Computed values

CoReV2 [No. 225] was studied in r²SCAN, where its calculated band-gap energy equals 0.00 eV.

hexagonal Nb2AlC(0001)/rhombohedral GaF3(01-12) was studied in r2SCAN+rVV10 (remark: this method failed a lab check: work of separation), where its interfacial work of separation equals 2.11 J/m^2.

Within G₀W₀@r2SCAN, calcium tetrafluoroborate (Ca(BF4)2) [No. 126] is found to have a calculated smallest direct gap from G0W0 with spin-orbit coupling of 13.67 eV and a calculated ΔEg (direct minus fundamental, SOC-corrected G0W0) of 0.00 eV.

Within r2SCAN+rVV10, cubic Na(100)/cubic MgO(100) is found to have a minimum interfacial distance of 2.56 angstrom and an interface dipole barrier of 0.813 eV.

Within r²SCAN, Ta7C6Bi2 [P-3m1] (remark: the crystal is unstable) is found to have an energy released on reaction with solid Cu of 0.09 eV per Cu atom.

Within r2SCAN+rVV10 with HSE06 band edges, a WTeS/MoTeS heterobilayer is found to have a conduction-band edge of WTeS above that of MoTeS of 0.321 eV.

hexagonal TaSi2(10-10)/cubic CaO(100), fit 2 was studied in r2SCAN+rVV10 (remark: this method failed a lab check: work of separation), where its interfacial work of separation equals 1.26 J/m^2.

Within r2SCAN+rVV10, tetragonal TiAl3(001)/cubic NaCl(100), fit 2 (remark: this method failed a lab check: work of separation) is found to have an interfacial work of separation of 0.328 J/m^2.

Within r2SCAN+rVV10, trigonal MgI2(0001)/cubic GeTe(111) is found to have an interfacial work of separation of 0.251 J/m^2, a minimum interfacial distance of 3.64 angstrom and an interface dipole barrier of -0.386 eV.

Within r2SCAN+rVV10, hexagonal Nd(0001)/cubic CaF2(111), fit 2 is found to have a minimum interfacial distance of 2.43 angstrom and an interface dipole barrier of 1.38 eV.

Within r2SCAN+rVV10 with HSE06 band edges, tetragonal Li2CN2(101)/TiO2(101) [P4_2/mnm] is found to have a valence-band edge of Li2CN2 above that of TiO2 of 0.711 eV and a conduction-band edge of Li2CN2 above that of TiO2 of 2.25 eV.

cubic Na2O(110)/cubic Li2S(110), fit 3 was studied in r2SCAN+rVV10 with HSE06 band edges, where its valence-band edge of Na2O above that of Li2S equals -1.26 eV and its conduction-band edge of Na2O above that of Li2S equals -1.99 eV.

cubic KMgF3(100)/rhombohedral RbHoSe2(11-20) was studied in r2SCAN+rVV10, where its interfacial work of separation equals 0.566 J/m^2, its minimum interfacial distance equals 2.18 angstrom and its interface dipole barrier equals -0.801 eV.

cubic CdF2(111)/orthorhombic MoO3(100), fit 2 was studied in r2SCAN+rVV10, where its interfacial work of separation equals 0.185 J/m^2, its minimum interfacial distance equals 2.67 angstrom and its interface dipole barrier equals 0.149 eV.

Within r2SCAN+rVV10, cubic CaS(100)/orthorhombic FeSe2(101) is found to have an interfacial work of separation of 0.696 J/m^2, a minimum interfacial distance of 2.88 angstrom and an interface dipole barrier of -1.11 eV.

Within r2SCAN+rVV10, tetragonal RuO2(101)/trigonal Ta2C(0001), fit 2 is found to have an interfacial work of separation of 5.41 J/m^2, a minimum interfacial distance of 1.99 angstrom and a contact potential difference of 0.230 eV.

the Al0.0625Ga0.9375As0.5625Sb0.4375/In0.5625Al0.1875Ga0.25As interface (substrate: InP(001)) was studied in HSE06 + spin-orbit coupling, where its conduction-band edge of In0.5625Al0.1875Ga0.25As above that of Al0.0625Ga0.9375As0.5625Sb0.4375 equals -0.311 eV, its valence-band edge of Al0.0625Ga0.9375As0.5625Sb0.4375 above that of In0.5625Al0.1875Ga0.25As equals 0.429 eV, its calculated band gap Eg of Al0.0625Ga0.9375As0.5625Sb0.4375 equals 0.764 eV and its calculated band gap Eg of In0.5625Al0.1875Ga0.25As equals 0.882 eV.

cubic NaBr(100)/cubic C(110), fit 4 was studied in r2SCAN+rVV10, where its minimum interfacial distance equals 3.26 angstrom.

Within r2SCAN+rVV10, cubic TiN(100)/trigonal MgO2H2(0001) (remark: this method failed a lab check: work of separation) is found to have an interfacial work of separation of 0.623 J/m^2.

tetragonal IrO2(110)/cubic Li2Te(110) was studied in r2SCAN+rVV10 (remark: this method failed a lab check: work of separation), where its interfacial work of separation equals 2.01 J/m^2.

tetragonal K2PdCl4(001)/rhombohedral Al2O3(01-12) was studied in r2SCAN+rVV10, where its interfacial work of separation equals 0.355 J/m^2, its minimum interfacial distance equals 2.48 angstrom and its interface dipole barrier equals -2.94 eV.

MgN3Ta4 [No. 2] was studied in r²SCAN, where its shear modulus G equals 104 GPa and its Young's modulus of elasticity equals 274 GPa.

tetragonal Ta3B2(100)/tetragonal SnO2(110) was studied in r2SCAN+rVV10, where its minimum interfacial distance equals 1.46 angstrom and its interface dipole barrier equals -1.50 eV.

Fm-3m CoSi2(111) on P63mc Ru7B3(0001) was studied in r2SCAN+rVV10, where its interfacial work of separation equals 4.80 J/m^2, its minimum interfacial distance equals 2.37 angstrom and its contact potential difference equals 0.528 eV.

Fm-3m CaF2(111) on Pm-3m SrTiO3(100), fit 3 was studied in r2SCAN+rVV10 with HSE06 band edges, where its valence-band edge of CaF2 above that of SrTiO3 equals -2.89 eV and its conduction-band edge of CaF2 above that of SrTiO3 equals 3.27 eV.

cubic SrTiO3(100)/orthorhombic ZnSb(100) was studied in r2SCAN+rVV10 with HSE06 band edges, where its valence-band edge of SrTiO3 above that of ZnSb equals -1.89 eV and its conduction-band edge of SrTiO3 above that of ZnSb equals 0.783 eV.

Fm-3m NaF(100) on Pm-3m Ca3PN(100), fit 4 was studied in r2SCAN+rVV10 with HSE06 band edges, where its valence-band edge of NaF above that of Ca3PN equals -6.46 eV and its conduction-band edge of NaF above that of Ca3PN equals 0.758 eV.

The (01-11) facet of NV4 [No. 152] was studied in r²SCAN, where its E_vac − EF equals 4.15 eV.

Within r2SCAN+rVV10 with HSE06 band edges, rhombohedral LiRhO2(0001)/trigonal Mg4Nb2O9(0001) is found to have a valence-band edge of LiRhO2 above that of Mg4Nb2O9 of 1.71 eV and a conduction-band edge of LiRhO2 above that of Mg4Nb2O9 of -0.153 eV.

Within r2SCAN+rVV10, Fm-3m Pt(100) on Fm-3m KCl(100) (remark: this method failed a lab check: work of separation) is found to have an interfacial work of separation of 0.578 J/m^2.

Within r2SCAN+rVV10, the single-layer PtSe2/NbS2 interface is found to have an unrelaxed interfacial cleavage energy of 0.311 J/m^2, an out-of-plane spacing between the 2D layer and the electrode of 3.19 angstrom, a contact work function of 6.31 eV and a change in E_vac after adding the 2D layer of -0.601 eV.

Within r2SCAN+rVV10 with HSE06 band edges, hexagonal ZnO(10-10)/trigonal CaSb2O6(10-11) is found to have a valence-band edge of ZnO above that of CaSb2O6 of 1.51 eV and a conduction-band edge of ZnO above that of CaSb2O6 of -0.770 eV.